Calculated properties

formula & space group & functional & directionally averaged hole effective mass (harmonic mean) [m0] \\
\hline
InAl$_{2}$P$_{2}$As & P3m1 & revTPSS & 0.242 \\